Compound  Symmetry  Case  Theory  Remark  Result
uncovered (100) face of copper  -  Cl atom (bonded to 4 Cu of the surface) of reacted SiHCl3 (split into Cl2HSi (on Cu) and Cl (on Cu)), coverage 0.99 per nm²  r²SCAN ΔSCF on r²SCAN+rVV10 geometries  its lab check passed, but had no case like this; other products may be lower  Cl 2p3/2 binding energy (referenced to the Fermi level, calibrated to one measured line) 198.62 eV
a-InGaZnO (In:Ga:Zn = 2:1:3)  -  O atom (bonded to 1 In, 1 Ga and 1 Zn; to 2 In, 1 Ga and 1 Zn without the defect; 2.98 Å from the defect) at an O vacancy (charge +2; the missing O was bonded to 2 In and 1 Zn; nearest metals Zn at 2.4 Å, Zn at 2.6 Å, In at 2.7 Å, In at 3.0 Å and In at 3.1 Å)  r2SCAN meta-GGA  not checked against measurements; a learned potential made the glass; without the cell's charged background, about 0.2 eV higher per unit of positive charge; with the core hole its sign may differ  initial-state contribution to the O 1s binding energy shift from the average over O atoms in the defect-free film -0.18 eV; O 1s binding energy shift in the initial-state approximation, relative to the same atom without the defect -0.23 eV
C on O's site with added H near the interface of amorphous SiO2 on β-Ga2O3(-201)  -  3.2 Å into the β-Ga2O3 from interface 1  HSE06 hybrid DFT  one site in one model; a metastable level; includes a wider rearrangement of the stack; this method missed its lab check  defect transition energy (+4/+3) measured upward from the top of the β-Ga2O3 valence band 1.26 eV; defect transition energy (+3/+2) measured upward from the top of the β-Ga2O3 valence band 3.64 eV
Si-Si bond cleavage in SiF3-SiH2F (a cluster model of silicon) by F⁻ in aqueous solution  -  3 further explicit waters, etchant at 1 mol/L, associative path  ωB97M-V/C-PCM//B3LYP-D4  this method missed its lab check; rough, as its top isn't a saddle  Gibbs free energy barrier at 25 °C (largest rise from the reactants or any preceding minimum) 78.2 kJ/mol; log10 of the Eyring rate constant per bond (s⁻¹) at 25 °C and 1 M etchant -0.9
bare Si(111), with adatoms and rest atoms (2×2)  -  one impact of a neutral 25 eV Ar atom, incident along the normal, on a line that passes 1.28 Å from Si 1.3 Å below the top and 1.35 Å from Si 1.8 Å below the top, slab at 0 K, at the moment of the greatest force on the projectile  PBEsol on r²SCAN geometries  not checked against measurements; one trajectory, not a mean  P.E. w.r.t. the resting slab and a non-interacting projectile 9.13 eV
reaction Rh(acac)(CO)2* + O* → Rh(CH3C(O)CHC(CH2)O)(CO)2* + OH* on Rh(100)  -  acac: acetylacetonate  rev-vdW-DF2  -  carbon-hydrogen distance in the activated complex (bond being broken) 1.36 Å; TS H···O distance (bond formation) 1.36 Å; imaginary frequency of the transition state (magnitude, rigid slab) 1483 cm^-1; transition-state net Bader charge of the adsorbate -1.41 e; zero-point energy contribution to the forward activation barrier -0.13 eV
4H-CSi  P63mc, #186  Al substitutional on Si neighboring a F substitutional on C (AlSi–FC), 4H polytype, charge 0, on the C site with 4 Si at 1.89 Å and the Si site with 4 C at 1.89 to 1.90 Å, atom: Al with 1 F at 1.85 Å and 3 C at 1.93 to 1.95 Å, part of the defect  r2SCAN meta-GGA  -  ground-state Bader charge of Al 2.32 e
AlN(0001), with three F for every four top Al atoms  -  surface Al atom (bonded to F and 3 N; 1.7 Å below the adsorbate-free surface's top heavy atom; one of 3 alike) beside intact adsorbed SiMe3Cl, coverage 1.00 per nm²  r²SCAN on r²SCAN+rVV10 geometries  the slab has an unscreened polarization field; at best metastable, as a reacted form is lower; a bond of the surface opens  ground-state Bader charge of Al 2.43 e; Al Bader charge (core-hole state, incl. hole charge) 2.79 e; spread of initial-state Al 2p3/2 binding-energy shifts over like sites (maximum minus minimum) 0.10 eV
the reaction N2O* → N2* + O* on Ru(0001) precovered with 3.1 Me-amd per nm²  -  1.59 nm² cell, Me-amd: N,N'-dimethylacetamidinate  optB88-vdW//rev-vdW-DF2  the same calculation in rev-vdW-DF2 missed its lab check on clean surfaces' barriers; the saddle has no imaginary mode on a rigid slab; the saddle is mainly another motion than the bond's breaking  activation barrier relative to the adsorbed reactant 0.13 eV; Ea of the reverse step, with the products adsorbed apart as the reference 3.10 eV; Ea,app (from the gas-phase reactant) -1.08 eV
α-cristobalite SiO2(101) with a single-silanol density of 4.9 nm⁻²  -  reaction O-H* + SiH2Me2 → O-SiHMe2* + H2 (first ligand exchange), 1.63 nm² cell  RPBE//r²SCAN+rVV10  r2SCAN+rVV10 missed its lab check on barriers  ΔE‡ relative to the adsorbed reactants 1.70 eV; ETS relative to the separated reactants 1.89 eV; transition-state energy relative to the adsorbed products 2.47 eV; overall barrier height including desorption, max(Ej − Ei) over all states i and later states j 1.89 eV
capacitor at V = 0 (film: wurtzite Al0.75Y0.25N (0001), both electrodes: TaC (111) with C termination)  -  8 cation planes thick, ordered alloy with zigzag chains of the rarer cation, rock-salt TaC strained to fit the film, abrupt single-domain model, at the interface that the polarization points toward  r²SCAN+rVV10  not checked against measurements; the electrode is strained by up to 6.2%  interfacial separation (outermost film cations to first electrode plane) 2.11 Å; first-layer buckling of the electrode 0.21 Å; areal charge density σ of the nearer electrode half from Bader analysis -6.04 e/nm²; average Bader charge per N atom in the film's outermost N layer -2.26 e; maximum height of the film's N atoms above its outermost cation plane -0.42 Å
amorphous In-Ga oxide (In:Ga = 3:1)  -  O atom (bonded to 2 In and 2 Ga at 1.99 to 2.14 Å), defect-free, quenched sample 8  LAK on r²SCAN geometries  such values missed their lab check; a learned potential made the glass  ¹⁷O quadrupolar coupling constant C_Q -0.80 MHz